Calculated properties

[DFT (r2SCAN)] La₄Pd₃Au₅ [Pm, #6]: Au 5d electron count per atom (filled states) = 9.6, EF-referenced center of mass of the occupied Au 5d partial DOS = -4.68 eV
[DFT (r2SCAN)] LaAu₅Zn [I-4m2, #119]: La 5d electron count per atom (filled states) = 2.3, EF-referenced center of mass of the occupied La 5d partial DOS = -3.19 eV, La 4f electron count per atom (filled states) = 0.2, EF-referenced center of mass of the occupied La 4f partial DOS = -2.79 eV, Au 5d electron count per atom (filled states) = 9.7, EF-referenced center of mass of the occupied Au 5d partial DOS = -4.58 eV